First-principles data

adsorbed CH2CC on the Al-terminated ZrAl3(110) slab in the D0₂₃ structure by r²SCAN+rVV10//rev-vdW-DF2 (remark: the same calculation in rev-vdW-DF2 missed its lab check) => E_f (vs. CH4(g), H2(g)) 4.42 eV
interstitial hydrogen close to the interface between pseudomorphic Al0.25Ga0.75As and GaAs(001), 7.0 Å into the GaAs from interface 2, bonded to 1 As + 1 Ga at charge +1, bonded to 1 Ga at charge -1, Fermi level at the VBM of GaAs, against H2 molecules by HISS (remark: one site in one model; its depth differs with its charge; not checked against measurements) => formation energy of the -1 charge state 2.70 eV
SiH3SiHSiH3 adsorbed on Ru/Si-terminated CsCl-type RuSi(110) precovered with 12.3 O per nm², 0.97 nm² cell by optB88-vdW//rev-vdW-DF2 (remark: the same calculation in rev-vdW-DF2 missed its lab check on clean surfaces; the surface itself rearranges; the layer rearranges into a lower form than its reference; the search may have missed a lower arrangement of the layer; may include a further rebuilding of the surface) => E_f (vs. SiH4(g), H2(g)) -0.71 eV
CHCHCCHCO adsorbed on Ir(100) by optB88-vdW//rev-vdW-DF2 (remark: the same calculation in rev-vdW-DF2 missed its lab check) => formation energy taking CH4(g), H2O(g) and H2(g) as reference states 4.30 eV